{"formula": "Si(001)-(2×1) surface terminated with hydrogen except at the reaction site", "case": "band of the antisymmetric deformation of GeH3 bonded to Ge (2 modes per cell) at the reacting site after the step GeH4(g) → GeH3* + H* (at the two atoms of one dimer (bare Ge and bare Ge)), supercell cross-section 2.4 nm²", "xc": "r²SCAN+rVV10", "remark": "the product may have lower forms", "intensity-weighted band centre (harmonic) [cm⁻¹]": 876, "harmonic frequency ω of the deuterated analog (D for H) [cm⁻¹]": 623}
{"formula": "alpha-quartz silicon(IV) oxide", "case": "point defect Cᵢ, charge -1, C1 symmetry, local vibrational mode: the 2nd highest of 2, an asymmetric Si-C-Si stretch, in a phonon gap", "xc": "PBEsol at r²SCAN's lattice", "remark": "its lab check passed, but had no case like this", "ν_harm [cm⁻¹]": 988}